{"formula": "YAl3N4", "sg": "Cm", "case": "Ag on Al's site, an ordered alloy, on the 2a site with 4 N neighbours at a mean 1.96 Å, in the growth that favours it most, with chemical potentials relative to the elements of 0 eV for Ag and -2.23 eV for Al", "xc": "r²SCAN with HSE06 band edges", "remark": "the host itself is unstable; the chemical potentials are unsure; not checked against measurements", "defect formation energy at the valence band maximum (q = +2) [eV]": 3.10, "defect formation energy at the valence band maximum (q = 0) [eV]": 4.13, "defect formation energy at the valence band maximum (q = -1) [eV]": 5.22, "defect formation energy at the valence band maximum (q = -2) [eV]": 6.79, "defect formation energy at the valence band maximum (q = -3) [eV]": 11.41, "E_form (EF at midgap) [eV]": 3.08}
{"formula": "SiH2I2* → SiH2I* + I* on TaSi2(10-12), Si-terminated, 7.9 CH3 nm⁻² precoverage", "case": "slab cell with a surface area of 1.53 nm²", "xc": "RPBE//rev-vdW-DF2", "remark": "not checked against measurements; the surface itself rearranges; an adsorbed state may be short-lived; it may split as it lands; the layer rearranges into a higher form than its reference, and a lower one may exist; the layer has a lower arrangement that the search missed", "ΔE_rxn (species adsorbed separately) [eV]": 0.75}
{"formula": "clean cubic TaN(100) in a distorted geometry", "case": "O atom (bonded to C, and to Ta of the surface; one of 2 alike) of intact adsorbed CO2, surface concentration Γ = 0.65 nm⁻²", "xc": "PBEsol ΔSCF on r²SCAN+rVV10 geometries", "remark": "not checked against measurements; the thin slab distorts; the surface is metastable, as it has a lower form; the slab is probably too thin, so it may be 0.4 eV off; a bond of the surface opens", "O 1s BE shift (after adding the work function of the surface without adsorbates, reference: O attached to C in CO2 vapor) [eV]": -6.69}
{"formula": "amorphous-phase ZrSiO4", "case": "reaction Si-O + H2 → Si-H + H-O of one molecule with one Si-O bond, a single typical 1.64 Å bond between the attacked Si (bound to 4 O) and the leaving O (bound to 2 Si, bond angle 120°)", "xc": "transition-state theory on r²SCAN+rVV10", "remark": "not checked against measurements; a learned potential made the glass; other bonds change too; the highest of 2 saddles; no tunnelling or back reaction", "log10(A/s⁻¹) at 25 °C (ZPE term included in A)": 11.2, "log10(A/s⁻¹) at 400 °C (ZPE term included in A)": 11.1, "log10(A/s⁻¹) at 900 °C (ZPE term included in A)": 11.0}
{"formula": "amorphous SiO2 surface with F at an areal density of 4.1 atoms/nm²", "case": "surface Si atom (bonded to F and 3 O, and to N of the adsorbate; 0.9 Å below the adsorbate-free surface's top heavy atom) beside intact adsorbed NMe3, surface concentration Γ = 0.69 nm⁻²", "xc": "r²SCAN+rVV10", "remark": "one small patch, and a learned potential made the glass; the surface is metastable, as it has a lower form", "interatomic distance between bonded Si and F atoms [angstrom]": 1.60, "Si-O bond length (min) [angstrom]": 1.64, "maximum Si–O bond length [angstrom]": 1.73, "surface–adsorbate Si–N bond length [angstrom]": 2.16}
{"formula": "In-Ga-Zn oxide (amorphous, 5:1:3 metal atomic ratio)", "case": "Zn atom (bonded to 5 O; 3.98 Å from the defect) at an O vacancy (charge +2; the missing O was bonded to 2 In and 2 Zn; nearest metals In at 2.1 Å, Zn at 2.2 Å, In at 2.6 Å, Zn at 2.8 Å and In at 3.4 Å)", "xc": "HSE06 on r²SCAN geometries", "remark": "such values missed their lab check; a learned potential made the glass; the sign means little, as η is near 1", "⁶⁷Zn NQCC (C_Q) [MHz]": 12.9}
{"formula": "reaction of In(CH3)2I with HI to form In(CH3)I2 and CH4 in the gas phase", "xc": "transition-state theory with Eckart tunneling on ωB97M-V//ωB97X-D3(BJ)", "remark": "this method missed its lab check on rates", "log10 of the per-collision reaction probability at 100 °C in the high-pressure limit": -9.3, "log10 of the per-collision reaction probability at 200 °C in the high-pressure limit": -8.2, "log10 of the per-collision reaction probability at 300 °C in the high-pressure limit": -7.4, "log10 of the per-collision reaction probability at 400 °C in the high-pressure limit": -6.8}
{"formula": "MgO", "sg": "Fm-3m", "case": "N on O's site next to interstitial H, charge -1, spin 1/2, about Cs symmetry, nucleus: H with 4 Mg at 1.85 to 1.88 Å and 4 O at 1.91 to 1.98 Å, part of the defect and with the most spin", "xc": "hybrid DFT (HSE06)", "remark": "this charge is never the stable one", "weakest principal component of the ¹H hyperfine interaction [MHz]": 1204, "middle principal ¹H HFC value by magnitude [MHz]": 1206, "¹H HFC Azz (principal value of largest magnitude) [MHz]": 1210}
{"formula": "an adatom of Ag on free-standing monolayer 2H-MoSe2", "xc": "dielectric-dependent range-separated hybrid r²SCAN", "remark": "a charge is only barely stable; such values missed their lab check", "acceptor ionization energy (-/0) [eV]": 2.30, "charge-state transition level (-/0) under the CBM [eV]": 0.13, "position of the 0/-1 defect transition level relative to E_vac [eV]": -3.68}
{"formula": "capacitor at V = 0 (film: wurtzite Ga0.67Sc0.33N (0001), both electrodes: RuAl (001) with Ru termination)", "case": "N = 8 cation planes, zigzag-chain ordering of the minority cation, RuAl (CsCl type) strained to the film, monodomain", "xc": "HSE06 band edges on the r²SCAN+rVV10 line-up", "remark": "this method missed its lab check; an interface reacted", "electron barrier height for polarization directed away from the interface [eV]": 2.07, "n-type SBH (polarization into the interface) [eV]": 1.51, "Φp (P pointing away from the interface) [eV]": 2.24, "Schottky barrier for holes ΦBp (P toward the contact) [eV]": 2.80}
{"formula": "reaction RhO(hfac)* → Rh(hfac)* + O* on Rh(100)", "case": "hfac: hexafluoroacetylacetonate", "xc": "harmonic transition-state theory on r²SCAN+rVV10//rev-vdW-DF2", "remark": "the same calculation in rev-vdW-DF2 missed its lab check on barriers", "log10 kf(200 °C) in s⁻¹": 7.5, "log10 kf(300 °C) in s⁻¹": 8.5, "log10 kf(400 °C) in s⁻¹": 9.2}
{"formula": "interstitial H near the interface of SiO2 on relaxed Si0.25Ge0.75(001)", "case": "1.8 Å inside Si0.25Ge0.75 from interface 2, neighbours 1 Ge + 1 Si (charge +1) and 1 Si (charge -1)", "xc": "HISS", "remark": "one site in one model; the same calculation in HSE06 missed its lab check", "effective U for charge state 0 [eV]": -0.01}
{"formula": "oxygen interstitial defect in amorphous In-Ga-Zn oxide of metal composition In:Ga:Zn = 2:1:2", "case": "at a site where it rests at charge 0 as a peroxide ion, with O bonded to Zn at 2.10 Å, In at 2.20 Å, In at 2.23 Å, and O bonded to In at 2.30 Å, In at 2.41 Å, In at 2.44 Å, Fermi level at the conduction band minimum, against ½O2", "xc": "hybrid DFT (HSE06)", "remark": "a learned potential made the glass; not checked against measurements, and a related check on crystals missed; a single hole may be bound too weakly; one site in one model", "formation energy in charge state -1 [eV]": 0.66}
{"formula": "β-Si3N4(0001) with 6.0 NH2 and 6.0 NH per nm²", "case": "band of the symmetric Si-N stretch of NH bonded to two Si (mixed with the symmetric Si-O stretch of O bonded to C and Si; one mode per cell) at the reacting site after the step N-H* + SiPh(OMe)3 → N-SiPh(OMe)2* + MeOH, 1.5 nm² cell", "xc": "rev-vdW-DF2", "remark": "not checked against measurements; the product may have lower forms", "IR intensity per cell with the field normal to the surface [km/mol]": 0.2}
{"formula": "S at the coincidence interface of Mo(110) with two sheets of graphene", "case": "solute density one per 1.12 nm², 16:22 coincidence cell, 6.2° rotation, graphene strained by -0.1% and -2.6%", "xc": "r²SCAN+rVV10", "remark": "the same calculation in r2SCAN missed its lab check; an idealized interface, with no sites tried inside the graphene", "change in ideal work of separation per segregant atom, Rice-Wang thermodynamic model, segregant on the Mo fracture surface (negative if embrittling) [eV]": -1.91, "change in work of separation per area for cleavage that leaves the solute on molybdenum [J/m2]": -0.27}
{"formula": "the aqueous cleavage of the Ti-O bond of Ti(OH)3-OTi(OH)3 (a cluster model of TiO2) by OH⁻", "case": "1 further explicit water, etchant at 1 mol/L, hydrolysis", "xc": "r²SCAN-D4/SMD//B3LYP-D4", "remark": "this method missed its lab check; the metal has fewer neighbors than in many solids, so may react far more easily than its film; the metal may hold too few waters; with so few waters the barrier may be far off; ωB97M-V's barriers on metals are below measured ones; forms with a further bridge, which can be much lower, were left out", "Gibbs free energy barrier at 25 °C (largest rise from the reactants or any preceding minimum) [kJ/mol]": 28.7, "log10 of the per-bond transition state theory rate in s⁻¹ at 25 °C in 1 M etchant": 7.8}